DFT results

| formula | symmetry | case | method | remark | result |
|---|---|---|---|---|---|
| YTiF$_{6}$ | Fm$\bar{3}$m | (001) surface plane, t$_{film}$ = 4.1 Å | PBEsol+DMFT | - | maximum PM-phase persistent d-shell moment 0.988 Bohr magnetons; max. d-shell μ$_{inst}$ 1.233 Bohr magnetons |
| kesterite copper zinc germanium sulfide | I$\bar{4}$ | Ti$_\text{Zn}$, sublattice concentration 1/4 | DFT-PBEsol | doubtful: the moment doesn't fit the electron count, so bands are partly filled on this k-mesh | total spin magnetic moment of the cell 1.407 Bohr magnetons; maximum atom-resolved spin moment 0.803 Bohr magnetons |
| Zr$_{3}$ZnO | Cmcm | - | DFT-PBEsol | - | θ$_{D}$^el 425.1 K |
| Ta$_{6}$S$_{11}$Br | P31m | small pair separation | r²SCAN+D3(BJ)-ATM | - | density of states N(E) averaged over approximately E$_{F}$ ± 0.4 eV 0.526 states/eV per atom |